Calculations on Heusler ScNi2Al with DFT-PBEsol yield a calculated energy band gap of 0.00 eV. With GW (G0W0 from r²SCAN), we obtain for Mg2V2O7 (magnesium vanadium oxide) (C2/c) a calculated energy band gap of 5.86 eV. With hybrid DFT (HSE06), we obtain for RbNa2HoBr6 (rubidium sodium holmium bromide) (C2) (remark: 4f levels left out) a calculated energy band gap of 5.87 eV. With r²SCAN+rVV10, we obtain for Pb4SiS6 (Cc) a calculated energy band gap of 1.92 eV.